First-principles data

We ran PBEsol ΔSCF on r²SCAN+rVV10 geometries on a surface Zr atom (bonded to 7 O; 1.5 Å below the adsorbate-free surface's top heavy atom) beside reacted benzotriazole (split into C6H4N3 (on Zr) and H (on O)) on hydroxylated monoclinic ZrO2(-111), with 4.5 bridging OH per nm² (coverage 0.75 per nm²) (remark: its lab check passed, but had no case like this; its calibration, in a metal, may not carry over; other products may be lower; less sure for a transition metal in a compound) and found that its Zr 3d5/2 core-electron binding energy (CEBE) from the adsorbate-free substrate's vacuum level on a scale anchored to one measured line is 185.56 eV.